[r2SCAN+rVV10] phosphosilicate glass (PSG) with P:Si = 1:8 (Si32P4O74 model), reaction P-O + H2O → P-OH + H-O of one molecule with one P-O bond, site selected as typical, P–O distance 1.59 Å, first shell of 4 O for the attacked P and 2 P for the leaving O, P–O–P = 133° (remark: this method missed its lab check on reaction energies; the glass is a bond-switching model): reaction energy relative to the gas-phase molecule and the pristine glass (negative = exothermic) = -0.21 eV
[r2SCAN + T-matrix] Si, Br(Si) defect, charge state +1 (remark: not checked against measurements; rough, as its electronic state depends on the k-points): ν_res for phonon scattering = 2.0 THz
[CCSD(T)-corrected RPA+rSE//r2SCAN+rVV10] EtSH adsorbed on bare α-quartz SiO2(0001), closed by siloxane bridges, coverage 0.70 per nm², intact (remark: not checked against measurements): E_ad (negative values indicate attraction to the surface) = -0.26 eV
[B3LYP-D4/C-PCM] second saddle point along the reaction coordinate for Si–Ge cleavage by OH⁻ in water (SiGe modeled as a SiH(GeH3)(OH)-GeH3 cluster), 3 further explicit waters, etchant at 1 mol/L, associative path; at this point: Si-Ge breaks: silicon–germanium separation along the bond to the leaving group = 3.126 Å, imaginary frequency (absolute value) = 67 1/cm
[r2SCAN + a Boltzmann size-effect model] Cu3Al [Pmmn], (111) top surface, current in that plane and perpendicular to [10-1], single crystal with fully diffuse surfaces, with the a axis shorter than b (remark: not checked against measurements; its bulk resistivity comes from a calculation that missed its lab check): electrical resistivity as a 5 nm thin film at 295 K = 13.4 μΩ-cm, electrical resistivity as a 10 nm thin film at 295 K = 9.39 μΩ-cm, electrical resistivity as a 20 nm thin film at 295 K = 7.16 μΩ-cm
[r²SCAN] intermetallic NiAl [#221], Cl(i) defect, energetically preferred site, Cl with 2 Ni and 2 Al neighbors, referenced to Cl2 gas (remark: not checked against measurements; the small cell strains the interstitial, raising its energy): E_sol (no ZPE) = 5.75 eV, ZPE-corrected solution energy = 5.80 eV
[r2SCAN + a Boltzmann size-effect model] hcp Pb [P63/mmc], (10-11) top surface, current along [-12-10], single crystal with fully diffuse surfaces (remark: not checked against measurements; the phonons aren't converged; the lattice has imaginary phonons at 295 K in one or more functionals): 295 K resistivity of a square nanowire, 5 nm × 5 nm cross-section = 45.6 μΩ-cm, 295 K resistivity of a square nanowire, 10 nm × 10 nm cross-section = 36.2 μΩ-cm, 295 K resistivity of a square nanowire, 20 nm × 20 nm cross-section = 31.7 μΩ-cm
[PW6B95-D3(BJ)//ωB97X-D3(BJ)] gas-phase abstraction Ru(acac)2(CO)2 + H → Ru(CH3C(O)CHC(CH2)O)(acac)(CO)2 + H2, acac: acetylacetonate (remark: the same calculation in ωB97M-V missed its lab check on activation energies): enthalpic barrier at 298 K from infinitely separated reactants along the doublet reaction path = 19.2 kJ/mol
[r2SCAN+rVV10] interstitial H at the coincidence interface of B20 CoSi(001) with two sheets of graphene, most stable site, one solute atom per 0.77 nm², matched at 4:15 surface cells, rotated by 15°, graphene strained by 0.8% and -3% (remark: an idealized interface, with no sites tried inside the graphene; may not be fully relaxed; the host has moments that may be an artifact; the interface was relaxed in a higher electronic state): smallest H-Co spacing around the H solute = 1.59 Å, smallest H-Si spacing around the H solute = 1.68 Å, Bader charge of the hydrogen solute = -0.54 e, Hirshfeld magnetic moment on the H solute atom = 0.01 Bohr magnetons, V_Vor(H solute) = 11.9 Å^3
[vdW-DF2] SiH3(NiPr2) on clean TiN(100), not dissociated, surface concentration 0.86E14 cm-2 (remark: the same calculation in r2SCAN+rVV10 missed its lab check): E_ad (negative values indicate attraction to the surface) = -0.69 eV
[LAK on r2SCAN geometries] InGaZnO4 (amorphous, quench rate = 270 K/ps), O atom (bonded to 1 In, 2 Ga and 1 Zn at 1.86 to 2.43 Å), undefected host, quenched structure no. 8 (remark: such values missed their lab check; a learned potential made the glass): ¹⁷O NMR quadrupolar coupling parameter C_Q = 3.16 MHz
[r²SCAN] 4H-CSi, F(C)-B(Si), 4H polytype, charge +2, Cs symmetry, atom: the defect's F, with 3 Si as neighbours: largest eigenvalue of the on-site force-constant matrix (all other atoms held fixed) = 6.13 eV/Å², on-site IFC (intermediate axis, other atoms fixed) = 3.97 eV/Å², on-site force constant along the softest direction (all other atoms fixed) = 3.40 eV/Å²
[rev-vdW-DF2] Ru–CH2CHCH bond cleavage in adsorbed Ru(CH2CHCH), giving Ru* + CH2CHCH*, on Ru(0001) (remark: this method missed its lab check): activation barrier relative to the adsorbed reactant = 0.24 eV
[BEEF-vdW on rescaled rev-vdW-DF2 geometries] Pt substituting for one Al atom at a depth of 2.1 Å in Al/Co-terminated CoAl(110) (remark: the same calculation in rev-vdW-DF2 missed its lab check on pure metals; reference state: run without spin, though it may be magnetic): impurity segregation energy, E(this site) − E(same site type 4.1 Å deep) = -0.17 eV
[a collision-limit estimate on CCSD(T)//PBE0-D3(BJ)] the gas-phase reaction [Y(OH)3]2 → 2 Y(OH)3 (remark: not checked against measurements): log10(k∞,max/s⁻¹) at 200 °C = -12.2, log10(k∞,max/s⁻¹) at 300 °C = -6.9, log10(k∞,max/s⁻¹) at 400 °C = -3.1
[r²SCAN] Cu [#225], P(Cu) defect, periodic simulation cell of 108 sites (remark: not checked against measurements): site preference energy over interstitial P (positive when the interstitial is less stable, any replaced atom going to the bulk) = 2.35 eV